Calculated properties

| Compound | Space group | Functional | Remark | Surface energy [J m-2] |
|---|---|---|---|---|
| Cu4P10Sn(10-11) slab | R3m | r2SCAN | may be polar | 0.79 |
| ordered CuGa0.5Al0.5Te2(102) slab | I-4 | r2SCAN | - | 0.43 |
| DyNi4Th(110) slab | Pmmm | r2SCAN | - | 1.46 |
| defect chalcopyrite Ga2Te4Zn(110) slab | - | r2SCAN+rVV10 | may be polar | 0.56 |